First-principles data

fcc copper (111) junction containing 3 chlorine atoms per square nanometre at the interface, bottom layer named first, in-plane close-packed rows parallel, upper lead aligned with lower lead; DFT-r2SCAN (remark: an idealized interface); net Bader charge per area of the Cl -1.8 e/nm²